Relaxed structures from a DFT study of an O vacancy near the interface of SiO2 on Ge(001)

They can include metastable forms and reference structures, such as a clean host or a free molecule. Learned potentials proposed many of the starting structures, and made any amorphous part.

A periodic cell (Ge96H4O70Si30, charge -1, net moment 1 μB), relaxed in r2SCAN:
200
Lattice="11.3532 0 0 0 11.3532 0 -0.0758 -0.4005 28.642" pbc="T T T"
O 0.181 5.77 0.242
Ge 6.999 6.91 0.749
Ge 9.822 10.136 0.653
Ge 10.418 4.504 0.833
Ge 4.752 10.335 1.033
Ge 6.488 0.887 1.05
Ge 2.04 1.905 1.113
Ge 3.696 3.736 1.052
Ge 1.27 6.877 1.133
Ge 8.521 5.534 2.11
Ge 11.225 8.616 2.134
Ge 5.694 8.429 2.234
Ge 5.514 2.724 2.332
Ge 0.097 2.816 2.284
Ge 8.411 11.297 2.268
Ge 2.938 0.002 2.359
Ge 2.766 5.506 2.448
Ge 9.909 1.385 3.611
Ge 7.096 4.145 3.596
Ge 9.875 7.069 3.579
Ge 1.391 9.896 3.612
Ge 4.256 7.015 3.67
Ge 7.133 9.782 3.736
Ge 4.256 1.341 3.904
Ge 1.366 4.16 3.893
Ge 2.783 8.434 5.05
Ge 11.321 -0.062 5.05
Ge 8.485 2.754 5.069
Ge 5.688 5.576 5.056
Ge 11.259 5.656 5.112
Ge 8.522 8.384 5.144
Ge 5.699 11.213 5.171
Ge 2.806 2.743 5.265
Ge 7.108 1.323 6.543
Ge 9.862 4.2 6.52
Ge 1.379 7.035 6.527
Ge 7.068 6.976 6.534
Ge 4.199 9.816 6.526
Ge 9.94 9.851 6.518
Ge 1.348 1.307 6.574
Ge 4.274 4.197 6.561
Ge 11.287 2.766 7.934
Ge 2.796 5.588 7.937
Ge 5.62 8.385 7.925
Ge 8.498 11.237 7.943
Ge 5.656 2.727 7.957
Ge 8.457 5.572 7.979
Ge 11.319 8.429 7.969
Ge 2.779 11.23 7.957
Ge 9.893 1.33 9.349
Ge 7.038 9.812 9.34
Ge 4.212 1.299 9.367
Ge 7.057 4.143 9.4
Ge 1.38 4.153 9.367
Ge 4.212 6.989 9.371
Ge 9.886 6.995 9.395
Ge 1.371 9.838 9.407
Ge 5.613 -0.15 10.776
Ge 11.286 -0.068 10.786
Ge 2.774 2.695 10.788
Ge 8.47 2.696 10.787
Ge 11.304 5.548 10.795
Ge 5.609 5.551 10.792
Ge 2.804 8.407 10.786
Ge 8.424 8.405 10.789
Ge 7.048 1.258 12.186
Ge 4.208 4.104 12.201
Ge 9.902 4.085 12.211
Ge 1.385 6.995 12.182
Ge 7.004 6.986 12.23
Ge 4.199 9.808 12.243
Ge 9.823 9.887 12.173
Ge 1.355 1.301 12.257
Ge 8.436 5.5 13.548
Ge 11.287 8.489 13.495
Ge 5.639 2.646 13.595
Ge 2.793 5.536 13.587
Ge 2.734 -0.171 13.664
Ge 8.401 -0.121 13.697
Ge 11.278 2.675 13.711
Ge 5.561 8.372 13.696
Ge 9.905 6.981 14.8
Ge 4.165 1.27 15.027
Ge 7.072 4.059 14.997
Ge 1.32 4.216 15.056
Ge 4.128 6.95 15.116
Ge 1.337 9.747 15.11
Ge 6.967 9.785 15.138
Ge 9.844 1.255 15.176
Ge 0.35 6.176 16.209
Ge 3.023 3.005 16.286
Ge 5.473 5.291 16.334
Ge 8.675 8.443 16.267
Ge 8.777 3.046 16.435
Ge 2.213 7.838 16.36
Ge 5.508 -0.123 16.514
Ge 11.003 10.874 16.513
H 9.854 4.116 16.61
O 4.204 4.185 16.899
O 9.948 9.501 16.86
O 6.593 0.989 17.371
O 2.406 2.34 17.829
O 6.441 5.662 17.798
O 10.821 6.068 17.77
O 8.229 7.654 17.781
H 2.49 8.174 17.824
O 4.569 10.425 17.82
O 8.351 2.698 18.138
O 5.651 8.059 18.146
O -0.042 -0.077 18.23
Si 6.902 7.066 18.465
Si 7.008 1.937 18.612
O 1.22 4.513 18.747
Si 5.135 9.376 18.92
O 5.853 2.995 18.975
Si 2.183 3.279 19.117
Si 0.091 5.581 19.173
O 8.922 10.621 19.302
Si 10.526 10.715 19.533
O 3.532 3.95 19.672
O 6.389 9.978 19.721
O 0.746 6.85 19.943
O 7.22 1.097 19.973
O 4.011 8.912 19.97
O 10.973 9.222 19.966
Si 5.044 3.741 20.13
O 10.329 4.874 20.091
O 7.236 7.001 20.074
Si 7.606 10.902 20.186
O 1.576 2.412 20.342
O 5.563 5.208 20.493
O 10.832 0.364 20.767
Si 0.445 8.169 20.83
O 9.506 2.599 21.22
Si 6.849 5.868 21.176
Si 9.528 4.215 21.318
O 8.021 4.767 21.298
Si 3.361 8.395 21.346
O 1.82 8.877 21.322
O 3.336 6.769 21.45
O 5.088 2.939 21.539
O 7.868 10.617 21.749
O 1.645 4.549 21.845
Si 10.418 1.433 21.893
Si 1.587 2.902 21.889
O 11.053 7.67 22.19
Si 2.659 5.685 22.457
O 0.335 2.167 22.57
O 4.162 9.053 22.591
O 10.278 4.592 22.708
O 6.462 6.378 22.679
O 2.857 2.428 22.754
Si 4.236 3.259 22.88
Si 8.168 0.034 23.137
O 9.657 0.646 23.088
O 3.873 4.826 23.116
O 7.163 1.284 23.345
O 4.833 0.135 23.489
O 1.796 6.567 23.506
Si 0.377 7.358 23.637
Si 4.315 10.01 23.887
O 5.09 2.714 24.116
O 8.326 5.368 24.149
Si 5.777 1.258 24.167
Si 9.899 5.093 24.191
Si 7.027 6.292 24.211
O 7.933 10.33 24.332
O 0.624 8.767 24.372
O 10.725 6.446 24.505
O 7.456 7.78 24.643
O 2.867 10.196 24.563
O 5.443 9.411 24.896
Si 7.038 9.254 25.141
O 10.167 4.006 25.359
O 6.11 5.632 25.398
Si 1.652 9.505 25.363
O 6.06 0.957 25.732
O 8.31 2.299 26.19
O 0.825 10.602 26.227
O 2.315 8.402 26.346
H 9.675 8.15 26.534
Si 9.205 3.595 26.602
O 7.454 9.372 26.714
Si 6.832 1.934 26.772
Si 6.535 4.899 26.808
O 6.019 3.352 26.882
O 8.164 4.82 26.909
Si 8.654 8.587 27.513
Si 0.826 10.923 27.823
O 10.026 3.265 27.941
Si 2.627 8.556 27.926
O 1.653 0.934 28.073
O 5.964 5.689 28.108
O 4.1 9.203 28.13
O 7 1.159 28.155
H 3.928 3.71 28.253
O 8.091 7.342 28.349
O 10.737 -0.306 28.536
O 1.542 9.625 28.533
O 2.41 7.128 28.628

A periodic cell (Ge96H4O70Si30), relaxed in r2SCAN:
200
Lattice="11.3532 0 0 0 11.3532 0 -0.0758 -0.4005 28.642" pbc="T T T"
O 2.459 7.513 0.008
O 0.137 5.755 0.281
Ge 9.808 10.123 0.644
Ge 10.375 4.481 0.849
Ge 6.956 6.893 0.761
Ge 6.459 0.87 1.064
Ge 2.011 1.891 1.125
Ge 3.67 3.719 1.066
Ge 1.24 6.863 1.148
Ge 4.723 10.317 1.051
Ge 8.485 5.523 2.127
Ge 11.198 8.607 2.142
Ge 5.481 2.703 2.348
Ge 0.069 2.803 2.301
Ge 5.668 8.414 2.258
Ge 8.389 11.274 2.266
Ge 2.91 -0.01 2.374
Ge 2.739 5.49 2.457
Ge 9.878 1.366 3.616
Ge 7.062 4.126 3.605
Ge 9.847 7.059 3.586
Ge 1.363 9.881 3.622
Ge 4.223 6.999 3.682
Ge 7.11 9.773 3.746
Ge 4.226 1.324 3.92
Ge 1.339 4.149 3.904
Ge 11.302 -0.067 5.064
Ge 8.466 2.748 5.081
Ge 5.667 5.571 5.069
Ge 11.236 5.652 5.121
Ge 2.764 8.43 5.067
Ge 8.5 8.378 5.153
Ge 5.677 11.205 5.184
Ge 2.779 2.734 5.275
Ge 9.843 4.196 6.527
Ge 1.356 7.028 6.536
Ge 7.047 6.972 6.542
Ge 4.181 9.811 6.539
Ge 9.916 9.844 6.525
Ge 1.325 1.302 6.586
Ge 7.086 1.317 6.551
Ge 4.249 4.187 6.566
Ge 11.272 2.771 7.943
Ge 5.607 8.388 7.936
Ge 8.489 -0.108 7.956
Ge 5.648 2.735 7.97
Ge 2.789 5.596 7.95
Ge 8.444 5.574 7.985
Ge 11.31 8.437 7.981
Ge 2.765 11.232 7.968
Ge 7.028 9.817 9.346
Ge 4.2 1.303 9.371
Ge 9.883 1.339 9.36
Ge 1.37 4.157 9.372
Ge 7.048 4.152 9.41
Ge 4.204 6.995 9.383
Ge 9.874 6.998 9.397
Ge 1.361 9.845 9.419
Ge 5.615 -0.132 10.784
Ge 11.285 -0.051 10.797
Ge 2.779 2.714 10.797
Ge 8.468 2.712 10.797
Ge 5.609 5.566 10.804
Ge 11.309 5.568 10.803
Ge 2.8 8.42 10.794
Ge 8.429 8.424 10.799
Ge 7.05 1.274 12.193
Ge 4.212 4.119 12.211
Ge 9.902 4.101 12.212
Ge 1.386 7.013 12.192
Ge 7.008 7 12.233
Ge 4.198 9.823 12.245
Ge 9.825 9.906 12.184
Ge 1.356 1.317 12.261
Ge 11.293 8.512 13.505
Ge 5.649 2.666 13.604
Ge 8.451 5.526 13.559
Ge 2.803 5.557 13.592
Ge 2.749 -0.142 13.673
Ge 8.412 -0.096 13.708
Ge 11.294 2.709 13.72
Ge 5.577 8.399 13.701
Ge 9.917 7.005 14.814
Ge 4.181 1.292 15.039
Ge 7.084 4.08 14.998
Ge 1.338 4.243 15.067
Ge 4.142 6.97 15.113
Ge 1.345 9.774 15.11
Ge 6.979 9.808 15.145
Ge 9.853 1.286 15.179
Ge 0.37 6.203 16.215
Ge 3.043 3.031 16.298
Ge 5.495 5.319 16.337
Ge 8.688 8.471 16.28
Ge 8.791 3.079 16.442
Ge 2.232 7.869 16.361
Ge 5.526 -0.101 16.524
Ge 11.022 10.913 16.522
H 9.867 4.151 16.613
O 9.974 9.53 16.836
O 4.222 4.219 16.898
O 6.62 1.007 17.365
O 2.42 2.354 17.825
O 6.481 5.688 17.783
O 10.842 6.085 17.769
O 8.248 7.695 17.797
H 2.513 8.203 17.824
O 4.581 10.434 17.812
O 8.362 2.723 18.136
O 5.664 8.073 18.145
O -0.036 -0.053 18.238
Si 6.922 7.09 18.473
Si 7.023 1.954 18.616
O 1.23 4.521 18.74
Si 5.142 9.388 18.924
O 5.859 3.003 18.97
Si 2.188 3.286 19.121
Si 0.104 5.59 19.178
O 8.931 10.624 19.302
Si 10.534 10.722 19.54
O 3.539 3.95 19.674
O 6.393 9.998 19.718
O 0.759 6.857 19.945
O 7.24 1.11 19.971
O 4.014 8.92 19.966
O 10.988 9.226 19.952
Si 5.054 3.751 20.13
O 10.338 4.882 20.089
O 7.25 7.016 20.079
Si 7.617 10.913 20.189
O 1.571 2.417 20.337
O 5.574 5.223 20.47
O 10.836 0.36 20.781
Si 0.452 8.177 20.832
O 9.516 2.603 21.211
Si 6.856 5.873 21.172
Si 9.534 4.218 21.315
O 8.027 4.772 21.287
Si 3.365 8.401 21.345
O 1.825 8.886 21.324
O 3.338 6.774 21.448
O 5.108 2.959 21.543
O 1.647 4.554 21.84
O 7.875 10.626 21.751
Si 10.422 1.439 21.9
Si 1.59 2.906 21.886
O 11.052 7.678 22.187
Si 2.66 5.691 22.455
O 0.34 2.172 22.573
O 4.166 9.057 22.59
O 2.868 2.431 22.737
O 10.274 4.587 22.711
O 6.46 6.372 22.675
Si 4.242 3.268 22.878
Si 8.168 0.038 23.145
O 9.652 0.662 23.096
O 3.873 4.833 23.115
O 7.154 1.277 23.359
O 4.814 0.138 23.499
O 1.792 6.571 23.502
Si 0.37 7.354 23.635
Si 4.311 10.007 23.892
O 5.088 2.718 24.119
Si 5.764 1.257 24.174
Si 9.89 5.086 24.194
O 8.316 5.357 24.153
Si 7.021 6.286 24.207
O 7.94 10.326 24.336
O 0.611 8.759 24.383
O 10.719 6.438 24.503
O 7.455 7.773 24.637
O 2.865 10.173 24.578
O 5.446 9.412 24.896
Si 7.04 9.247 25.134
O 10.147 4.002 25.371
O 6.1 5.631 25.397
Si 1.643 9.49 25.372
O 6.037 0.956 25.741
O 8.284 2.294 26.215
O 0.817 10.588 26.241
O 2.296 8.385 26.364
Si 9.181 3.593 26.611
H 9.65 8.069 26.556
O 7.454 9.351 26.712
Si 6.802 1.931 26.784
Si 6.515 4.898 26.807
O 5.995 3.353 26.896
O 8.144 4.821 26.926
Si 8.637 8.556 27.517
Si 0.814 10.91 27.834
Si 2.605 8.538 27.94
O 10 3.256 27.954
O 1.639 0.923 28.088
O 5.936 5.694 28.105
O 6.949 1.153 28.172
O 4.082 9.176 28.154
H 3.91 3.682 28.268
O 8.062 7.36 28.416
O 10.73 -0.314 28.558
O 1.529 9.614 28.553

A periodic cell (Ge96H4O70Si30, charge -1, net moment 1 μB), relaxed in r2SCAN:
200
Lattice="11.3532 0 0 0 11.3532 0 -0.0758 -0.4005 28.642" pbc="T T T"
O 0.073 5.692 0.356
Ge 9.786 10.12 0.695
Ge 6.961 6.849 0.789
Ge 10.328 4.389 0.892
Ge 4.771 10.234 0.93
Ge 2.042 1.843 1.149
Ge 7.596 2.054 1.053
Ge 3.713 3.673 1.095
Ge 1.197 6.802 1.17
Ge 8.466 5.459 2.165
Ge 11.196 8.582 2.166
Ge 8.38 0.009 2.251
Ge 0.078 2.733 2.325
Ge 5.586 2.701 2.331
Ge 5.676 8.383 2.267
Ge 2.978 11.28 2.338
Ge 2.755 5.461 2.456
Ge 9.841 7.032 3.595
Ge 1.381 9.866 3.628
Ge 9.924 1.301 3.678
Ge 7.016 4.161 3.705
Ge 4.23 6.968 3.708
Ge 7.125 9.794 3.705
Ge 4.298 1.296 3.856
Ge 1.348 4.122 3.899
Ge 8.487 2.74 5.086
Ge 11.248 5.63 5.124
Ge 2.776 8.415 5.071
Ge 8.505 8.388 5.135
Ge -0.005 11.264 5.116
Ge 2.823 2.699 5.228
Ge 5.672 5.597 5.157
Ge 5.701 11.188 5.176
Ge 9.86 4.179 6.538
Ge 1.368 7.006 6.54
Ge 4.202 9.802 6.539
Ge 9.932 9.817 6.538
Ge 1.38 1.297 6.597
Ge 7.106 1.302 6.552
Ge 4.25 4.157 6.579
Ge 7.072 7.007 6.575
Ge 11.301 2.758 7.944
Ge 5.663 2.712 7.975
Ge 2.795 5.57 7.958
Ge 8.462 5.567 7.99
Ge 5.622 8.398 7.961
Ge 11.322 8.411 7.991
Ge 2.797 11.22 7.981
Ge 8.505 11.23 7.961
Ge 4.225 1.286 9.389
Ge 9.905 1.325 9.357
Ge 1.381 4.144 9.387
Ge 7.062 4.139 9.409
Ge 4.218 6.98 9.383
Ge 9.89 6.979 9.411
Ge 1.378 9.831 9.419
Ge 7.043 9.818 9.368
Ge 5.633 -0.14 10.807
Ge 11.3 -0.066 10.798
Ge 2.795 2.699 10.805
Ge 8.484 2.698 10.793
Ge 5.623 5.552 10.805
Ge 11.32 5.551 10.817
Ge 2.814 8.404 10.796
Ge 8.443 8.411 10.807
Ge 7.068 1.268 12.204
Ge 4.226 4.108 12.215
Ge 9.912 4.085 12.218
Ge 1.399 7.001 12.197
Ge 7.019 6.986 12.237
Ge 9.839 9.895 12.187
Ge 1.368 1.302 12.265
Ge 4.211 9.806 12.25
Ge 11.305 8.502 13.507
Ge 5.664 2.659 13.611
Ge 2.815 5.546 13.595
Ge 8.461 5.512 13.563
Ge 2.76 -0.159 13.675
Ge 8.425 -0.107 13.712
Ge 11.303 2.692 13.723
Ge 5.588 8.385 13.707
Ge 9.924 6.997 14.813
Ge 4.19 1.281 15.037
Ge 7.098 4.069 15.008
Ge 1.345 4.231 15.065
Ge 4.151 6.959 15.119
Ge 1.358 9.76 15.113
Ge 6.99 9.799 15.149
Ge 9.864 1.272 15.185
Ge 0.375 6.192 16.211
Ge 3.05 3.02 16.292
Ge 5.504 5.308 16.34
Ge 8.698 8.462 16.284
Ge 2.24 7.855 16.366
Ge 5.532 -0.11 16.523
Ge 8.802 3.062 16.451
Ge 11.034 10.898 16.519
H 9.881 4.13 16.629
O 9.985 9.518 16.849
O 4.231 4.204 16.898
O 6.619 0.999 17.375
O 2.42 2.348 17.822
O 6.484 5.68 17.793
O 10.833 6.077 17.761
O 8.247 7.693 17.804
H 2.516 8.188 17.83
O 4.584 10.429 17.814
O 8.368 2.709 18.147
O -0.021 -0.059 18.235
O 5.659 8.062 18.151
Si 6.922 7.085 18.477
Si 7.023 1.948 18.621
O 1.213 4.511 18.738
Si 5.144 9.383 18.924
O 5.863 3.006 18.967
Si 2.186 3.285 19.112
Si 0.094 5.587 19.17
O 8.932 10.642 19.28
Si 10.534 10.726 19.53
O 3.535 3.967 19.649
O 6.403 9.987 19.712
O 0.756 6.859 19.925
O 7.228 1.104 19.979
O 4.018 8.926 19.973
O 10.973 9.227 19.95
Si 5.046 3.758 20.114
O 10.328 4.891 20.09
O 7.248 7.015 20.085
Si 7.622 10.907 20.181
O 1.584 2.414 20.334
O 5.567 5.225 20.47
O 10.834 0.366 20.771
Si 0.444 8.173 20.818
O 9.513 2.608 21.204
Si 6.849 5.873 21.177
Si 9.528 4.223 21.317
O 8.018 4.768 21.288
Si 3.358 8.4 21.344
O 1.817 8.885 21.308
O 3.327 6.773 21.434
O 5.081 2.956 21.52
O 7.902 10.603 21.736
O 1.641 4.555 21.828
Si 10.416 1.442 21.891
Si 1.586 2.909 21.881
O 11.043 7.663 22.166
Si 2.651 5.694 22.447
O 0.334 2.176 22.563
O 4.15 9.042 22.599
O 2.856 2.436 22.742
O 10.269 4.591 22.711
O 6.45 6.37 22.677
Si 4.233 3.271 22.865
Si 8.171 0.03 23.128
O 9.652 0.664 23.087
O 3.865 4.836 23.105
O 7.144 1.267 23.292
O 4.804 0.13 23.461
O 1.782 6.575 23.49
Si 0.36 7.364 23.621
Si 4.307 10.005 23.893
Si 5.763 1.25 24.125
O 5.095 2.715 24.087
O 8.314 5.367 24.145
Si 9.886 5.093 24.196
Si 7.02 6.3 24.211
O 0.602 8.789 24.327
O 7.94 10.339 24.331
O 10.714 6.449 24.494
O 7.463 7.792 24.609
O 2.865 10.178 24.584
O 5.452 9.421 24.889
Si 7.048 9.256 25.14
O 10.145 4.005 25.364
O 6.104 5.663 25.407
Si 1.627 9.488 25.354
O 6.049 0.942 25.679
O 8.283 2.29 26.196
O 0.811 10.579 26.234
O 2.246 8.339 26.306
Si 9.182 3.584 26.608
H 9.653 8.074 26.606
Si 6.785 1.921 26.741
O 7.463 9.344 26.71
O 5.987 3.353 26.824
Si 6.514 4.893 26.806
O 8.144 4.812 26.916
Si 8.625 8.553 27.559
Si 0.814 10.869 27.84
O 10.014 3.242 27.936
Si 2.528 8.415 27.898
O 1.649 0.872 28.109
O 6.806 1.105 28.112
O 5.939 5.649 28.125
O 4.036 8.908 28.171
H 3.894 3.658 28.289
O 8.026 7.336 28.41
O 2.206 6.976 28.523
O 1.516 9.547 28.519
O 10.726 -0.355 28.552

A periodic cell (Ge96H4O70Si30, charge -2), relaxed in r2SCAN:
200
Lattice="11.3532 0 0 0 11.3532 0 -0.0758 -0.4005 28.642" pbc="T T T"
O 0.108 5.723 0.339
Ge 9.772 10.041 0.73
Ge 6.755 6.964 0.82
Ge 10.287 4.5 0.898
Ge 6.474 0.795 0.958
Ge 3.635 3.675 1.095
Ge 1.914 1.889 1.186
Ge 1.234 6.817 1.192
Ge 8.391 5.577 2.119
Ge 5.263 8.577 2.062
Ge 3.042 -0.027 2.198
Ge 11.223 8.576 2.189
Ge 5.514 2.642 2.296
Ge 11.34 2.813 2.335
Ge 8.34 11.236 2.291
Ge 2.757 5.466 2.502
Ge 9.869 1.297 3.629
Ge 7.051 4.092 3.592
Ge 9.819 7.04 3.595
Ge 6.956 9.669 3.631
Ge 1.466 9.897 3.552
Ge 4.297 6.964 3.683
Ge 4.212 1.3 3.861
Ge 1.312 4.133 3.911
Ge 2.788 8.38 5.03
Ge -0.002 11.239 5.031
Ge 8.455 2.698 5.065
Ge 5.662 5.502 5.085
Ge 11.216 5.637 5.13
Ge 8.435 8.388 5.095
Ge 5.659 11.17 5.125
Ge 2.778 2.702 5.248
Ge 7.059 1.272 6.524
Ge 9.826 4.16 6.515
Ge 7.044 6.945 6.52
Ge 1.355 7.018 6.518
Ge 4.174 9.787 6.512
Ge 9.907 9.808 6.474
Ge 1.332 1.272 6.572
Ge 4.242 4.139 6.574
Ge 11.27 2.742 7.925
Ge 2.784 5.571 7.934
Ge 5.604 8.366 7.912
Ge 8.491 11.216 7.921
Ge 5.637 2.684 7.968
Ge 8.435 5.55 7.973
Ge 11.294 8.411 7.958
Ge 2.768 11.203 7.957
Ge 9.876 1.311 9.339
Ge 7.032 9.79 9.325
Ge 4.2 1.26 9.376
Ge 1.367 4.131 9.357
Ge 7.038 4.121 9.393
Ge 4.201 6.974 9.366
Ge 9.873 6.967 9.383
Ge 1.35 9.818 9.4
Ge 11.28 -0.074 10.783
Ge 2.778 2.687 10.785
Ge 8.465 2.687 10.783
Ge 5.605 5.543 10.791
Ge 11.308 5.54 10.791
Ge 2.798 8.397 10.781
Ge 8.427 8.396 10.783
Ge 5.622 11.186 10.78
Ge 7.047 1.251 12.186
Ge 4.208 4.096 12.2
Ge 9.901 4.077 12.202
Ge 1.386 6.987 12.18
Ge 7.006 6.977 12.223
Ge 4.199 9.794 12.239
Ge 9.821 9.881 12.17
Ge 1.353 1.294 12.25
Ge 11.292 8.49 13.491
Ge 5.649 2.648 13.599
Ge 2.801 5.535 13.586
Ge 8.451 5.506 13.55
Ge 2.75 -0.164 13.664
Ge 8.409 -0.119 13.698
Ge 11.293 2.686 13.71
Ge 5.576 8.374 13.698
Ge 9.917 6.988 14.808
Ge 4.178 1.273 15.037
Ge 7.083 4.065 14.996
Ge 1.336 4.221 15.065
Ge 4.14 6.949 15.11
Ge 1.344 9.753 15.099
Ge 6.976 9.791 15.146
Ge 9.852 1.263 15.167
Ge 0.37 6.185 16.209
Ge 3.046 3.015 16.297
Ge 5.495 5.303 16.339
Ge 8.693 8.457 16.276
Ge 8.793 3.057 16.43
Ge 2.231 7.852 16.355
Ge 5.524 -0.113 16.53
Ge 11.021 10.895 16.509
H 9.873 4.124 16.604
O 4.233 4.191 16.91
O 9.967 9.521 16.859
O 6.608 0.999 17.39
O 2.435 2.349 17.841
O 6.463 5.679 17.803
O 10.85 6.071 17.775
O 8.249 7.672 17.794
H 2.508 8.188 17.82
O 4.581 10.434 17.837
O 8.37 2.712 18.134
O -0.033 -0.045 18.226
O 5.67 8.076 18.155
Si 6.921 7.082 18.476
Si 7.035 1.95 18.625
O 1.252 4.523 18.756
Si 5.154 9.388 18.938
O 5.88 3.002 19.003
Si 2.212 3.288 19.131
Si 0.127 5.597 19.18
O 8.945 10.615 19.31
Si 10.548 10.735 19.533
O 3.561 3.954 19.687
O 6.409 10.002 19.725
O 0.792 6.875 19.925
O 7.267 1.11 19.983
O 4.049 8.917 20.004
O 11.022 9.247 19.95
O 10.371 4.904 20.116
O 7.25 7.024 20.085
Si 5.071 3.752 20.156
Si 7.634 10.911 20.199
O 1.599 2.419 20.351
O 5.591 5.221 20.501
O 10.838 0.386 20.769
Si 0.481 8.186 20.821
O 9.532 2.632 21.225
Si 6.87 5.89 21.193
Si 9.56 4.247 21.341
O 8.055 4.802 21.301
O 1.849 8.892 21.329
Si 3.389 8.408 21.381
O 3.36 6.78 21.484
O 5.114 2.961 21.57
O 7.891 10.623 21.76
Si 10.428 1.455 21.9
Si 1.609 2.91 21.899
O 1.669 4.557 21.85
O 11.069 7.677 22.162
Si 2.672 5.694 22.483
O 0.353 2.176 22.575
O 4.171 9.071 22.631
O 10.301 4.61 22.737
O 6.472 6.394 22.69
O 2.877 2.431 22.761
Si 4.255 3.263 22.913
O 9.659 0.672 23.089
O 3.879 4.829 23.146
Si 8.176 0.044 23.154
O 7.154 1.278 23.353
O 1.786 6.573 23.512
O 4.829 0.139 23.558
Si 0.376 7.389 23.625
Si 4.328 10.006 23.95
O 5.099 2.71 24.149
O 8.327 5.369 24.145
Si 5.793 1.256 24.223
Si 9.904 5.129 24.216
Si 7.036 6.306 24.229
O 0.631 8.814 24.318
O 7.958 10.339 24.345
O 10.706 6.504 24.494
O 7.494 7.793 24.633
O 2.889 10.169 24.642
O 5.478 9.405 24.926
Si 7.078 9.255 25.168
O 10.194 4.079 25.406
O 6.107 5.668 25.407
Si 1.627 9.491 25.391
O 6.115 0.955 25.776
O 8.325 2.361 26.132
O 0.796 10.589 26.242
O 2.211 8.329 26.346
Si 9.197 3.644 26.623
H 9.611 7.996 26.647
O 7.492 9.371 26.73
Si 6.884 1.973 26.798
O 6.019 3.362 26.841
Si 6.511 4.915 26.828
O 8.145 4.862 26.915
Si 8.598 8.509 27.6
Si 2.575 8.462 27.929
Si 0.754 10.883 27.852
O 9.974 3.281 27.975
O 1.466 0.948 28.131
O 5.878 5.641 28.122
O 4.077 9.026 28.14
O 7.143 1.316 28.218
H 3.839 3.683 28.297
O 7.908 7.323 28.409
O 1.529 9.591 28.522
O 10.653 10.926 28.537
O 2.296 7.033 28.597
Ge 4.234 10.834 28.563
